Simulation summary

Within PBE, TlTmTe₂ (R3̄m) (remark: 4f moments left out) is found to have a total magnetic moment per atom of 0.00 μ_B/atom.

In the lab, LiLuF4 (scheelite, I41/a) shows a band gap of 11.0 eV. Within r²SCAN, LiLuF₄ (P4/nbm) is found to have a calculated minimum direct band gap of 7.60 eV.

When SnSe (Pnma) is measured, the density is 6.179 g/cm³ (273 K) and the cohesive energy is 619 kJ/mol (heats of formation). Within r2SCAN+rVV10, rock-salt SnSe is found to have a mass density of 6.13 g cm⁻³, an E_coh of 3.52 eV/atom and a density of states at the Fermi energy of 0.013 per eV per atom.

Within HSE06, KCuO2 (Cmcm) is found to have a total magnetic moment per atom of 0.00 μ_B/atom.

Within PBE, MgVO₃ (Cmcm) is found to have a total magnetic moment per atom of 0.00 μ_B/atom.

NbSi₂N₄ (R3m) was studied in r²SCAN, where its mass density equals 4.43 g cm⁻³, its formation energy with respect to competing phases equals 111 meV per atom and its E_coh equals 6.14 eV/atom.

Li₂PdSe₂ (Immm) was studied in r²SCAN, where its total magnetic moment per atom equals 0.00 μ_B/atom.

TmHf₃Ni₄ (Pm) was studied in r²SCAN, where its mass density equals 11.82 g cm⁻³, its formation energy with respect to competing phases equals 22 meV per atom and its density of states at the Fermi energy equals 0.59 per eV per atom.

Experiment gives Co2MnAl (Fm-3m) a saturation magnetisation of 0.988 T (bulk). Within r²SCAN, Co₂MnAl (Fm3̄m) is found to have a maximum local moment m_max of 2.86 Bohr magnetons, a saturation magnetisation μ_0M_s of 1.06 T, a magnitude of the spin polarisation P at the Fermi energy of 37 % and an energy advantage of parallel spin alignment over the best alternative arrangement of 40 meV per magnetic atom.

Experimentally, EuSO4 (BaSO4 type, Pnma) has a refractive index of 1.67 (single crystal, at 589 nm, greatest principal value). Within an independent-particle absorption spectrum (r2SCAN+rVV10, shifted to HSE06's gap), EuSO4 (I41/a) (gap: HSE06, wavelength: 589, thickness: 500) is found to have a calculated absorption onset offset E_onset − Eg of 0.08 eV, a spread of the absorption onset energy E_onset between polarisations of 0.00 eV, an absorption coefficient at 589 nm of 0.00 per μm, a photovoltaic efficiency limit for an absorber thickness of 500 nm of 0.0 %, a refractive index at 589 nm of 1.77 and a birefringence at a wavelength of 589 nm of 0.013.

pyrochlore Yb₂Ti₂O₇ was studied in r²SCAN, where its E_form equals -3.44 eV/atom.

Within PBEsol, quasi-harmonic to first order, Li4B3N3Se2 (R32) is found to have an αL (directional mean, 300 K, PBEsol) of 25.6 ppm/°C, a GGA-PBEsol mean Grüneisen coefficient at 300 K of 0.92, an a-axis thermal expansion coefficient at 300 K (PBEsol) of 2.7 ppm/°C, an axial thermal expansivity in the b direction at 300 K from DFT-PBEsol of 2.7 ppm/°C and a c-axis coefficient of thermal expansion αc at 300 K calculated with PBEsol of 71.4 ppm/°C.